| formula | space group | method | result |
|---|---|---|---|
| Hf6Fe15Ga8 | Fm-3m | DFT-r2SCAN | ρ_calc 9.99 g cm⁻³; cohesive energy 4.74 eV/atom; total density of states (TDOS) at E_F 0.576 per eV per atom |
| HfMoTe2S2 | P-3m1 | rev-vdW-DF2 | ρ_calc 6.90 g cm⁻³; ΔE vs. competing phases 6 meV per atom; total density of states (TDOS) at E_F 0.11 per eV per atom |